First-principles data

Q: What does EAM (force field) give for MoNiTi2(110) (P4/mmm) (6.6 Å film)?
A: The E_surf is 1.70 J/m2.